Crystal  Space group  Case  Theory  Remark  Result  observed
PdTl2Cl6  Fm-3m  -  PET-MAD-S 1.6 (machine-learned potential)  -  v_L (polycrystal) 2.438 km s⁻¹; transverse elastic wave velocity in the polycrystal 1.333 km s⁻¹; Debye temperature derived from elastic moduli 149.4 K  -
Pd₃S  Cmcm, No. 63  (100) facet, 3.7-Å-thick slab  v2-sregTM  -  electronic density of states near the Fermi level (within about 0.2 eV) 1.000 states/eV per atom  -
ZnN₂F₂  C2/m, No. 12  Ga replacing Zn, site fraction 1/7  r2SCAN+D3(BJ)  -  lattice constant a 5.517 Å; unit-cell parameter b 3.187 Å; c lattice constant 8.118 Å; average distance from the dopant site to its 6 nearest neighbors 1.946 Å; volume change per atom 3.532 %  -
La2ZnGa3Al4  P-4m2  Hg substituting for Ga (5-fold site), 1 in 12  PBEsol  -  electronic density of states near the Fermi level (within about 0.4 eV) 0.398 states/eV per atom  -
indium monophosphide  P4₂/mnm, No. 136  (100) facet, 7.2-Å-thick slab  Vashishta (force field)  -  surface energy σ 0.3 J/m2  InP (F-43m): surface energy 0.86 J/m² (single crystal, (110) face, indentation bend fracture)
Al₃AsSb₂  I4̄m2, No. 119  -  HSE06  -  calculated largest E_g near the Fermi energy 1.659 eV; calculated electronic gap between occupied and empty levels 1.659 eV  -
CrCu₃Se₄  P4̄3m, No. 215  -  HISS  -  maximum local spin moment 2.736 μB  -
Co2Ga2Ge  P-3m1  Tl substituting for Ga, 1 in 12  r2SCAN  -  electronic density of states near the Fermi level (within about 0.4 eV) 0.632 states/eV per atom  -
Tl₄InBr₅  I4/m, No. 87  (110) facet, 7.3-Å-thick slab  SCAN+rVV10  -  calculated electronic band gap 2.6 eV  -
ScMnSi  P4/nmm  (100) surface, 3.7 Å film  HSE06  -  net spin moment 1.1 Bohr magnetons per atom  -
Ra₂PdO₃  Immm, No. 71  (010) facet, 8.2-Å-thick slab  r2SCAN+D3(BJ)-ATM  -  conduction band minimum below the vacuum level 2.4 eV  -
Pd₈Sn  I4/mmm, No. 139  (110) facet, 17.6-Å-thick slab  PBEsol  -  electronic density of states near the Fermi level (within about 0.2 eV) 1.116 states/eV per atom  -
LaPtAuGa2  P4/nmm  -  HSE06  doubtful  electronic density of states near the Fermi level (within about 0.2 eV) 0.424 states/eV per atom  -
BaLaNO  R3m, No. 160  (112̄0) facet, 5.7-Å-thick slab  HSE06  -  ionization potential 2.7 eV  -
Sc3O  P63/mcm  neutral O vacancy, 24-atom cell, O-rich  r2SCAN  -  defect formation energy 6.5 eV  -
Ca₃SiO  Imma, No. 74  -  r2SCAN  -  average electron effective mass 0.08 m₀  -
fluorite-type PtSn2  Fm-3m  -  r2SCAN  -  lattice constant a 6.485 Å  a = 6.426 Å (fluorite or antifluorite type)
Ti3MnPd4  P4/mmm  (110) surface, 8.7 Å film  HSE06  -  electronic density of states near the Fermi level (within about 0.2 eV) 0.441 states/eV per atom  -
Ga₆NP₅  P3m1, No. 156  neutral vacancy on the P sublattice (site 5 of 5), calculated in a cell of 48 atoms  r2SCAN+D4  doubtful  total magnetic moment per cell 0.333 μB; maximum local spin moment 0.037 μB  -
Cd₅Pb₃S₂Se₂Te₄  Fmmm, No. 69  -  MS2  doubtful: it includes the strain energy of another functional's geometry  E_f -0.3 eV atom⁻¹  -
Sc₃CoIn₂  P4/mmm, No. 123  (110) facet, 4.5-Å-thick slab  vdW-DF2  -  net spin moment 0.0 Bohr magnetons per atom  -
SnGe6Se3Te4  Cm  Al substituting for Sn, 1 in 4  PBEsol  -  ΔE_sub 0.3 eV  -
Na₂CuCl₃  I4/mmm, No. 139  -  r2SCAN  -  bulk modulus K 35 GPa  -
HgZn₂Te₃  I4̄m2, No. 119  (100) facet, 4.4-Å-thick slab  MS1  -  ionization potential 5.2 eV  -